Calculated properties

scalar-relativistic r2SCAN run on isolated neutral Ca–Sb atom pair, for the lowest-energy unrestricted determinant found finished: mean-square total spin ⟨S²⟩ at a distance of 2 Å = 0.76, mean-square total spin ⟨S²⟩ at a distance of 2.2 Å = 0.76, mean-square total spin ⟨S²⟩ at a distance of 2.4 Å = 0.84, mean-square total spin ⟨S²⟩ at a distance of 2.6 Å = 0.88
r2SCAN with HSE06 band edges run on tetragonal PbTiO3 in P4mm, Zr on Ti's site, in the growth that favours it most, with chemical potentials relative to the elements of -6.26 eV for Zr and -5.26 eV for Ti (remark: not checked against measurements) finished: E_f(q = 0, E_F = E_VBM) = 0.38 eV, defect formation energy E^f for a mid-gap Fermi level = 0.38 eV
ωB97M-V//r2SCAN+rVV10 run on amorphous Si3N4 with 4.3 NH2 and 4.3 NH per nm², reaction N-[C4H8O]* + Hf(OtBu)4 → N-Hf(OtBu)3* + [C4H8O]OtBu* (Hf(OtBu)4 = tetrakis(tert-butoxo)hafnium) at a full inhibitor layer of butanal (bound by butanal → C4H8O*; 0.9 per nm²), 1.16 nm² cell (remark: not checked against measurements; a higher saddle may lie on the way; an unconfirmed saddle; crowded by its periodic images; its edge-sharing tetrahedra may be unusually reactive; one patch of a glass that a learned potential made; the slab has a lower form) finished: activation energy E_a referenced to the adsorbed state = 2.68 eV
r2SCAN+rVV10 run on a free-standing (011) film of 3 cation layers cut from antipolar orthorhombic (Pbca) HfO2, indexed on a 10.0 × 5.2 × 5.0 Å cell, bare (remark: not checked against measurements) finished: bulk energy difference ΔE, parent phase minus monoclinic (P21/c) phase = 24.0 meV per cation
DFT-HSE06 run on α-TeO2 in P41212, Sb on Te's site, with the pure elements as reservoirs (remark: not checked against measurements) finished: defect formation energy E^f for a mid-gap Fermi level = -0.76 eV, energetically most favorable charge state, Fermi level halfway between VBM and CBM = -1 e, E_f(q = +1, E_F = E_VBM) = -0.95 eV, E_f(q = -1, E_F = E_VBM) = 1.34 eV
LAK + Landauer transport run on Ta at the Σ11 (113)[1-10] symmetric tilt grain boundary in fcc Ir, substituting for Ir, 8.16 solute atoms per nm² (remark: the same calculation in r2SCAN missed its lab check on pure metals' clean boundaries; may not be converged) finished: excess specific resistance relative to the clean boundary = 0.725 fΩ m², area-normalized resistance = 1.02 fΩ m², mean electron reflection probability = 67.2 %, ballistic Landauer conductance per unit area = 0.6570 ×10¹⁵ S/m²
PBEsol on r2SCAN geometries run on Cu_Zr substitutional defect in amorphous Ni50Zr50, average over sites (remark: not checked against measurements; a learned potential made the glass; only 1 site gave a value; sites were chosen for an easy hop of the host's atom) finished: binding energy of the solute–V_Zr pair at neighbouring sites (positive = bound) = -0.22 eV, vacancy exchange barrier with a neighboring Zr vacancy = 0.40 eV
LAK on r2SCAN geometries run on a-InGaZnO (In:Ga:Zn = 1:4:1), O atom (neighbours Ga at 1.82 Å (which has 4 O), Ga at 1.93 Å (3 O), In at 2.18 Å (5 O); 3.2 Å from the defect) at an O vacancy (charge +1; the missing O was bonded to 1 In and 3 Ga; nearest metals Ga at 1.8 Å, Ga at 2.1 Å, Ga at 2.5 Å, In at 2.5 Å and Ga at 3.2 Å) (remark: a learned potential made the glass; this form is never the stable one in HSE06) finished: N_s↑ − N_s↓ in the atom's PAW sphere = 0.007 electrons, p-electron spin moment of the atom within its PAW sphere = 0.066 electrons
B2GP-PLYP-D3(BJ)//ωB97X-D3(BJ) run on process CF3CHFCF3(g) + e⁻ → CF3CHFCF2(g) + F⁺(g) + 2e⁻, parent molecule: 1,1,1,2,3,3,3-heptafluoropropane (remark: this method's mean absolute error is over its lab check's limit) finished: 0 K thermochemical threshold energy = 22.55 eV
HSE06 at r2SCAN's lattice run on 4H-CSi, O(C), 4H host, defect with charge 0 and Cs point-group symmetry finished: ⟨d(O–Si)⟩ over 2 Si neighbors of the defect O = 1.673 Å
detailed balance with unit sticking on r2SCAN+rVV10//rev-vdW-DF2 run on SiF3N(CH3)2 adsorbed on the Si-terminated NiSi2(111) surface (remark: the same calculation in rev-vdW-DF2 missed its lab check on binding energies) finished: log10(k_des/s⁻¹) at 200 °C = 11.8, log10(k_des/s⁻¹) at 300 °C = 12.6, log10(k_des/s⁻¹) at 400 °C = 13.1
rev-vdW-DF2 run on reaction Hdmpd* → dmpd* + H* on Ru(0001), Hdmpd: 2,4-dimethyl-1,3-pentadiene, dmpd: 2,4-dimethylpentadienyl (remark: not checked against measurements) finished: reaction energy for separately adsorbed reactants and products = -0.56 eV
PBEsol ΔSCF on r2SCAN+rVV10 geometries run on (111)-oriented CoSi2 with a bare surface ending in the atomic planes Si, Co, Si, surface Co atom (bonded to 7 Si, and to S of the adsorbate; 0.3 Å below the adsorbate-free surface's top heavy atom) beside intact adsorbed BuSH, coverage 0.91 × 10¹⁴ cm⁻² (remark: its lab check passed, but had no case like this; its calibration, in a metal, may not carry over) finished: Co 2p3/2 binding energy (referenced to the Fermi level, calibrated to one measured line) = 778.45 eV
DFT-r2SCAN run on interstitial O in a stack of a-SiO2 between Mo(110) electrodes, O-enriched by 1.8 per nm², 7.6 Å from the outer electrode plane, interface 1, amorphous SiO2 region, 8.9×10¹³ per cm² (remark: one site in one model; the defect moves or rebonds away from this site; includes another atom's leaving its site; includes a wider rearrangement of the stack; a lone defect's would differ; only one void was searched; not checked against measurements) finished: E^f at E_F of the metal electrode, vs. O2 molecules = -3.98 eV
LAK on r2SCAN geometries run on amorphous In-Ga-Zn oxide (In:Ga:Zn = 1:3:2), H atom (neighbours Ga at 1.69 Å (which has 3 O), In at 1.98 Å (4 O); nearest O at 2.69 and 2.77 Å) at an O vacancy holding one H (charge +1; as H on metal; the missing O was bonded to 2 In, 1 Ga and 1 Zn; nearest metals Ga at 1.7 Å, In at 2.1 Å, In at 2.6 Å, Zn at 2.6 Å and Ga at 3.7 Å) (remark: such values missed their lab check, which had only other elements; a learned potential made the glass) finished: ²H C_Q = 0.063 MHz, asymmetry parameter of the nuclear quadrupole interaction = 0.34
RPBE + Boltzmann transport with electron-phonon scattering run on MgCd in Pmma, axes b < a < c (remark: the same calculation in r2SCAN missed its lab check on Hall coefficients for a constant mean free path; may not be converged) finished: ordinary low-field Hall coefficient R_H for B ∥ a at 295 K (negative for electrons) = 0.816 ×10⁻¹⁰ m³/C, ordinary R_H at 295 K (H ∥ b, low-field limit, negative if electron-like) = 0.011 ×10⁻¹⁰ m³/C, initial slope dρ_H/dB of the ordinary Hall resistivity at 295 K for B ∥ c (negative if electron-like) = 0.940 ×10⁻¹⁰ m³/C, ordinary Hall coefficient R_0 in the weak-field limit at 295 K, averaged over directions (negative for electron-like carriers) = 0.589 ×10⁻¹⁰ m³/C, 295 K Hall mobility calculated from directional means (phonon scattering only) = 8.5 cm2/V·s